* amorphous HfO₂ network, reaction Hf-O + H2 → Hf-H + H-O of one molecule with one Hf-O bond, at one 2.2 Å bond picked as typical, with the attacked Hf bonded to 8 O, and the leaving O to 3 Hf at angles of 103° and 144° to the bond: r2SCAN+rVV10 (remark: a learned potential made the glass; other bonds change too; rough, as the saddle's unstable mode wasn't resolved; the attacked bond doesn't fully break; a higher saddle may lie on the way) ZPE correction to the TS energy (relative to the gas-phase molecule and the empty glass) 0.18 eV
* amorphous In-Ga oxide (In:Ga = 3:1), O atom (bonded to 2 In and 1 Ga; 3.46 Å from the defect) at an O vacancy (charge 0; the missing O was bonded to 1 In and 2 Ga; nearest metals Ga at 1.6 Å, Ga at 1.9 Å, In at 2.0 Å, Ga at 3.2 Å and In at 3.2 Å): LAK on r2SCAN geometries (remark: such values missed their lab check; a learned potential made the glass) ¹⁷O quadrupolar coupling constant C_Q 4.41 MHz
* amorphous oxide with a metal composition of In:Ga:Zn = 2:2:1, In atom (bonded to 5 O; 3.29 Å from the defect) at interstitial H (charge +1; as a hydroxyl; nearest metals Zn at 2.5 Å, Zn at 2.7 Å, Ga at 2.8 Å, In at 2.8 Å and In at 2.9 Å): HSE06 on r2SCAN geometries (remark: such values missed their lab check, which had only other elements; a learned potential made the glass) quadrupole coupling constant C_Q of ¹¹⁵In 156 MHz
* Si₀.₅Ge₀.₅(100)-(2×1), one H per dimer atom, with 1.6 HF nm⁻² adsorbed, 1.23 nm² cell: r2SCAN+rVV10 (remark: a rebuilt layer, which a real surface needn't reach; one random arrangement of the alloy) q_Ge from Bader analysis before modification, averaged over surface Ge that will bond to 1 added H 0.14 e, mean Bader charge of surface Ge bonded to 1 added H, after modification 0.54 e, mean length of the intact back bonds to Ge, Si before the modification (surface Ge bonded to 1 H of the added atoms) 2.425 Å, mean length of the intact back bonds to Ge, Si after the modification (surface Ge bonded to 1 H of the added atoms) 2.412 Å
* formation of cyclo[C(CH₂CH₂)CH(O)CHCHCHCH]* and H* from cyclo[C(CH₂CH₃)CH(O)CHCHCHCH]* on the Ru(10-15) facet: rev-vdW-DF2 breaking C-H bond distance at the TS 1.51 Å, abs(ν_imag) at the TS, rigid slab 953 cm^-1, net charge on the adsorbate at the saddle point (Bader partitioning) -0.96 e, zero-point energy correction to the forward activation energy -0.16 eV
* O-vacancy defect near the interface of an amorphous HfO₂ film on amorphous In₃GaZn₂O₈, 6.4 Å into the amorphous In3GaZn2O8 from interface 1, at a site bonded to 1 Ga + 2 In + 1 Zn: HISS (remark: one site in one model; not converged with the cell's size; a lower structure may be missing; the same calculation in HSE06 missed its lab check) effective correlation energy U_eff at charge state +1 -2.17 eV
* O at the asymmetric 33.6° grain boundary (-2 -13 5)/(-3 -3 2) (Σ33) in bcc Mo, lowest arrangement found, 5.73 solute atoms per nm²: DFT-r2SCAN (remark: not checked against measurements; a lower structure may exist) segregation energy from its most stable site in bulk Mo, mean per solute atom (negative if bound) -2.78 eV
* Cl at the coincidence boundary between Ir (111) and Ti (0001), substituting for Ir 0.2 Å from the interface plane, one solute atom per 1.02 nm², matched at 16:13 surface cells, rotated by 13.9°, Ti strained by 2.7% and 2.7%: DFT-r2SCAN (remark: not checked against measurements; an idealized interface, with no sites tried inside the Ti; the interface's composition is only metastable; a lower structure may exist; a lower, rearranged form isn't counted; the solute relaxes over 1 Å off that site) solute binding energy relative to a substitutional site in bulk Ir, negative if bound -2.13 eV
* C₂H₄ on amorphous SiO₂ with 4.1 OH/nm², coverage 0.69 per nm², reacted: 1 of its C on 1 Si, 1 of its C on 1 O, inserted into a surface bond, and in the surface 1 Si-O bond opened: RPBE-D3//r2SCAN+rVV10 (remark: the same calculation in r2SCAN+rVV10 missed its lab check; one small patch, and a learned potential made the glass; the surface is metastable, as it has a lower form; other products may be lower) reactive adsorption energy from the gas (negative if exothermic) -0.50 eV
* amorphous oxide with a metal composition of In:Ga:Zn = 1:1:2, O atom (bonded to 1 In and 3 Zn; 3.31 Å from the defect) at interstitial H (charge +1; as a hydroxyl; nearest metals In at 2.5 Å, Zn at 2.5 Å, In at 2.7 Å, In at 2.7 Å and Zn at 2.7 Å): DFT-r2SCAN (remark: such values missed their lab check; a learned potential made the glass) ¹⁷O quadrupolar coupling constant C_Q 2.35 MHz, quadrupolar asymmetry parameter η_Q 0.41
* amorphous InGaZnO4 with 6.9 OH per nm², reaction O-Ti(OiPr)3* + H2O → O-Ti(OH)(OiPr)2* + iPrOH (co-reactant's ligand exchange; following O-H* + Ti(OiPr)4 → O-Ti(OiPr)3* + iPrOH; the grafted Ti is bonded to one O and one OH of the surface), 1.16 nm² cell: RPBE//r2SCAN+rVV10 (remark: not checked against measurements; one patch of a glass that a learned potential made) E_ads before reaction (negative = bound) -0.58 eV, reaction energy ΔE, separated reactants → separated products -0.62 eV, energy of the separated products relative to the separated reactants, at the best site found -0.44 eV, reaction energy excluding product desorption (separated reactants to adsorbed products) -0.59 eV, desorption energy of the gaseous product -0.03 eV
* Nb (Im-3m), Al_{Nb} center: optB86b-vdW on r2SCAN geometries (remark: not checked against measurements) dissolution energy of Al, referenced to bulk Al -0.66 eV
* m-ZrO₂, Bi_{Zr} center, charge +1, atom: Zr with 7 O at 2.05 to 2.30 Å, 3.5 Å from the defect: DFT-r2SCAN ground-state Bader charge of Zr 2.67 e, Δq_Bader(Zr) relative to the pristine bulk 0.01 e
* aqueous conversion of [HfF3(H2O)5]⁺ (dodecahedral, singlet) to [HfF3(H2O)3]⁺ (octahedral, singlet), balanced by liquid water: r2SCAN-D4/SMD//B3LYP-D4 with no outer waters (remark: not checked against measurements; a structure keeps a stray imaginary mode) standard-state Gibbs free energy change (25 °C) 3.7 kJ mol⁻¹
* alpha-Al₂O₃, Niᵢ center, in its lowest form at each charge: DD-r2SCAN (remark: not checked against measurements) relaxation volume in charge state +1 with the Fermi level at the valence band maximum 10.1 Å3, trace of the relaxation volume tensor for q = +1, E_F at the CBM 18.1 Å3
* reaction cod* → cyclo[CH2CH2CHCHCH2CHCHCH]* + H* on Si-terminated PtSi(011) (axes b < a < c), cod: 1,5-cyclooctadiene: optB88-vdW//rev-vdW-DF2 (remark: not checked against measurements; the surface itself rearranges) surface reaction energy ΔE, each adsorbate in its own cell -0.38 eV
* Si₃₂C₁₆O₄₈H₃₂ supercell representing OSG (SiCOH) with one CH₂ bridge per three oxygen bridges, one N2 molecule, at one cell's bottleneck, in a ring of 7 Si and 7 O atoms, centred 2.47 Å from the nearest atom of the undisturbed glass, closest contact N to O 2.69 Å: transition-state theory on r2SCAN+rVV10 (remark: not checked against measurements; the glass is a bond-switching model; uncertain by an order of magnitude or more; a real film may be far more permeable) log_10 of the 25 °C dilute-gas permeability through that cell, expressed in mol s⁻¹ m⁻¹ Pa⁻¹ -23.5, log_10 of the 200 °C dilute-gas permeability through that cell, expressed in mol s⁻¹ m⁻¹ Pa⁻¹ -20.4, log_10 of the 400 °C dilute-gas permeability through that cell, expressed in mol s⁻¹ m⁻¹ Pa⁻¹ -18.8
* bare (111)-oriented copper surface, ordered monolayer of the phosphonic acid C11H25O3P (R-PO(OH)2 → RPO3H* + ½ H2, R = undecyl): optB88-vdW on rev-vdW-DF2 geometries (remark: this kind of calculation missed its lab check) energetically most favorable coverage on a per-molecule basis (out of 3.64, 4.55 and 5.21) 5.21 molecules/nm²
* SiCl₂* dissociation to SiCl* + Cl* on Si/Rh(111) with 15.9 Si atoms/nm², 1.01 nm² cell: rev-vdW-DF2 (remark: not checked against measurements) surface reaction energy ΔE, each adsorbate in its own cell 0.19 eV
* a-Ta₂O₅ slab with 4.7 surface OH per nm², H2O adsorbed on a full inhibitor layer of acetic acid (bound by AcOH + OH* → C2H3O2* + H2O; 3.9 per nm²), 1.27 nm² cell: transition-state theory on rev-vdW-DF2//r2SCAN+rVV10 (remark: r2SCAN+rVV10 missed its lab check on layers' densities and losses; includes a rearrangement of the surface; one patch of a glass that a learned potential made; the reference surface relaxed to a lower form; the slab has a lower form) Arrhenius activation energy for molecular desorption (250 °C) 0.95 eV, log10(k_des/s⁻¹) for molecular desorption at 150 °C 6.0, log10(k_des/s⁻¹) for molecular desorption at 250 °C 8.2, log10(k_des/s⁻¹) for molecular desorption at 350 °C 9.7, log10(k_des/s⁻¹) for molecular desorption at 450 °C 10.7
* decomposition of adsorbed CH₂CHCH₂ to adsorbed CH₂CH and adsorbed CH₂ on Co/Si-terminated CoSi(100): harmonic transition-state theory on r2SCAN+rVV10//rev-vdW-DF2 (remark: the same calculation in rev-vdW-DF2 missed its lab check on barriers; the barrier may be too low, as DFT didn't follow the whole path; the slab's lower magnetic state isn't used) log10 of the forward rate constant in s⁻¹ at 200 °C 1.4, log10 of the forward rate constant in s⁻¹ at 300 °C 3.5, log10 of the forward rate constant in s⁻¹ at 400 °C 4.9, log10 of the backward rate constant in site⁻¹ s⁻¹ at 300 °C and unit coverages 6.3
* clean Si(100)-p(2×2) with buckled dimers, one impact of a neutral 50 eV Ar atom, incident along the normal, on a line that passes 1.79 Å from Si at the top and 0.84 Å from Si 1.4 Å below the top, slab at 0 K: PBEsol on r2SCAN geometries (remark: not checked against measurements; one trajectory, not a mean) reaction energy for initial slab + free projectile → relaxed slab + outgoing species at rest 8.00 eV
* gaseous InMe2(OMe)⁺, doublet, cation of: methoxodimethylindium: ωB97X-D3(BJ) r(In-C) (center to ligand) 2.087 Å, d(In–O) 2.337 Å, bond angle ∠(C–In–C) 167 deg, C-In-O bond angle 96 deg
* an extra Al atom in amorphous CaMgSi2O6, charge +2, mean over cells' lowest sites: DFT-r2SCAN (remark: a learned potential made the glass; charge or spin leaves the guest in some cells) Bader effective charge of Al, positive for electron loss 2.30 e, total magnetisation 1 μB